According to r2SCAN+rVV10, rhombohedral K3BiPu3Se8 (R-3m) has a mean Bader charge on potassium atoms of 0.81 e, a mean Bader charge on bismuth atoms of 1.14 e, a mean Bader charge on plutonium atoms of 1.78 e and a mean Bader charge on selenium atoms of -1.11 e.
According to r2SCAN, orthorhombic K3Ag2F7 (Ccce) has a mean Bader charge on potassium atoms of 0.91 e, a mean Bader charge on silver atoms of 1.20 e and a mean Bader charge on fluorine atoms of -0.73 e.
At the r2SCAN+rVV10 level, La8GeAs5 (I-4) shows a mean Bader charge on lanthanum atoms of 1.35 e, a mean Bader charge on germanium atoms of -1.86 e and a mean Bader charge on arsenic atoms of -1.78 e.
At the r2SCAN level, orthorhombic Sr3In8Al3 (Immm) shows a mean Bader charge on strontium atoms of 1.33 e, a mean Bader charge on indium atoms of -0.52 e and a mean Bader charge on aluminum atoms of 0.05 e.
According to r2SCAN, Eu(OH)At (Pnma) has a mean Bader charge on europium atoms of 1.55 e, a mean Bader charge on oxygen atoms of -1.35 e, a mean Bader charge on hydrogen atoms of 0.55 e and a mean Bader charge on astatine atoms of -0.75 e.
At the r2SCAN level, tetragonal ScTi2Al2 (P4/mbm) shows a mean Bader charge on scandium atoms of 1.28 e, a mean Bader charge on titanium atoms of 0.69 e and a mean Bader charge on aluminum atoms of -1.33 e.
According to r2SCAN, orthorhombic Sr4Ca3Sn3N2 (Cmmm) has a mean Bader charge on strontium atoms of 1.32 e, a mean Bader charge on calcium atoms of 1.36 e, a mean Bader charge on tin atoms of -1.75 e and a mean Bader charge on nitrogen atoms of -2.05 e.
According to r2SCAN, tetragonal Ca2Pd4ZnGe3 (P-4m2) has a mean Bader charge on calcium atoms of 1.45 e, a mean Bader charge on palladium atoms of -0.76 e, a mean Bader charge on zinc atoms of 0.26 e and a mean Bader charge on germanium atoms of -0.04 e.
According to r2SCAN+U, monoclinic Li4Co3V(PO4)4 (Pm) has a mean Bader charge on lithium atoms of 0.91 e, a mean Bader charge on cobalt atoms of 1.47 e, a mean Bader charge on vanadium atoms of 1.58 e, a mean Bader charge on phosphorus atoms of 3.86 e and a mean Bader charge on oxygen atoms of -1.57 e.
According to r2SCAN, rhombohedral Sr6Cr9O2S22 (R-3) has a mean Bader charge on strontium atoms of 1.60 e, a mean Bader charge on chromium atoms of 1.43 e, a mean Bader charge on oxygen atoms of -1.14 e and a mean Bader charge on sulfur atoms of -0.92 e.
According to r2SCAN, monoclinic Ba3Ca2Si2N6 (C2/c) has a mean Bader charge on barium atoms of 1.38 e, a mean Bader charge on calcium atoms of 1.46 e, a mean Bader charge on silicon atoms of 3.07 e and a mean Bader charge on nitrogen atoms of -2.20 e.
At the r2SCAN+U level, rhombohedral CrMoO3 (R-3) shows a mean Bader charge on chromium atoms of 1.86 e, a mean Bader charge on molybdenum atoms of 1.94 e and a mean Bader charge on oxygen atoms of -1.27 e.
At the r2SCAN level, trigonal YScPd2Ga2 (P-3m1) shows a mean Bader charge on yttrium atoms of 1.75 e, a mean Bader charge on scandium atoms of 1.58 e, a mean Bader charge on palladium atoms of -1.35 e and a mean Bader charge on gallium atoms of -0.31 e.
According to r2SCAN, hexagonal PrCuSn (P6_3/mmc) has a mean Bader charge on praseodymium atoms of 1.52 e, a mean Bader charge on copper atoms of -0.49 e and a mean Bader charge on tin atoms of -1.03 e.
At the r2SCAN level, CaAgAl (Pnma) shows a mean Bader charge on calcium atoms of 1.36 e, a mean Bader charge on silver atoms of -1.72 e and a mean Bader charge on aluminum atoms of 0.36 e.
According to r2SCAN+rVV10, orthorhombic SrBiS3 (P2_12_12_1) has a mean Bader charge on strontium atoms of 1.55 e, a mean Bader charge on bismuth atoms of 1.31 e and a mean Bader charge on sulfur atoms of -0.95 e.